A 2D sheet of PtS₂Se₂V (on the lattice of VSnS2Se2) was studied in PW91, where its DOS near EF (about ±0.2 eV) equals 0.380 states/eV per atom, its spin polarisation in the vicinity of the Fermi level equals 77.85 % and its largest atomic spin magnetic moment equals 1.396 μB.
Within DFT-r2SCAN, Se in C2/m, monoclinic (remark: doubtful: the k-mesh, or the interpolation on it, may be too coarse) is found to have a DOS near EF (about ±0.2 eV) of 0.114 states/eV per atom.
L10 TiGa in P4/mmm (at 3 GPa) was studied in PW91, where its DOS near EF (about ±0.2 eV) equals 0.702 states/eV per atom and its average vF equals 4.234 10⁵ m/s.
Al₄CoIr₂Rh in P4/mmm, tetragonal was studied in RPBE, where its DOS near EF (about ±0.2 eV) equals 0.225 states/eV per atom, its spin polarisation in the vicinity of the Fermi level equals 38.95 % and its largest atomic spin magnetic moment equals 0.604 μB.
Within DFT-PBE, NbZrO4 in P-4m2 is found to have a DOS near EF (about ±0.2 eV) of 0.648 states/eV per atom.
Within DFT-PBE, TiTaGeSi3 in C2 is found to have a DOS near EF (about ±0.2 eV) of 0.278 states/eV per atom.
Within DFT-r2SCAN, Si5Ge2Sn3 in R3m (at 1.5 GPa) (remark: doubtful) is found to have a DOS near EF (about ±0.2 eV) of 0.113 states/eV per atom.
CSiTi₂ in R3̄m, rhombohedral was studied in DFT-PBEsol, where its DOS near EF (about ±0.2 eV) equals 0.469 states/eV per atom and its average vF equals 4.081 10⁵ m/s.